Computed values

When iodine(III) fluoride (space group Pnma) is calculated with r²SCAN+rVV10 shifted to the HSE06 gap, the n (E ∥ a, λ = 589 nm) is 1.65, the refractive index n along [010] at λ = 589 nm is 1.98 and the index of refraction for c-polarized light (589 nm) is 1.79.

We ran r²SCAN+rVV10 on IrTlO<sub>3</sub> (space group R-3) and found that its bulk modulus divided by modulus of rigidity is 2.39, its v<sub>l</sub> is 3.12 km s⁻¹, its shear-wave speed c<sub>s</sub> is 1.62 km s⁻¹, its average elastic wave velocity v<sub>m</sub> is 1.81 km s⁻¹, its Debye temperature (Θ<sub>D</sub>) is 216 K and its amorphous limit of the lattice thermal conductivity is 0.57 W/m·K.